At the PBEsol+DMFT at 600 K with J = 0.44 eV and a fixed double counting level, antiperovskite Co3ZnN (j: 0.44, double counting: fixed, kelvin: 600) shows a magnetic ions' share of the states at the poorer edge of the gap by DMFT, taken as 0 if there is no gap or a wide band sets it of 0.0 %.